A Zn atom (neighbours O at 1.93, 1.99, 2.02 and 2.04 Å; H at 1.67 Å; nearest metal In at 2.95 Å; 1.67 Å from the defect) at interstitial H (charge 0; as H on metal; nearest metals Zn at 1.7 Å, In at 1.9 Å, Ga at 2.8 Å, Zn at 2.8 Å and In at 2.9 Å) in amorphous form of InGaZnO4 was studied in HSE06 on r2SCAN geometries (remark: a learned potential made the glass; the structure isn't a minimum in HSE06; the isotropic part lacks core polarization; this form is never the stable one in HSE06), where its a_iso(⁶⁷Zn) equals -43.0 MHz, its ⁶⁷Zn hyperfine principal value (smallest in magnitude) equals -24.1 MHz, its principal value of A(⁶⁷Zn) with the second-largest magnitude equals -45.8 MHz and its ⁶⁷Zn hyperfine coupling Azz (largest-magnitude principal value) equals -59.1 MHz.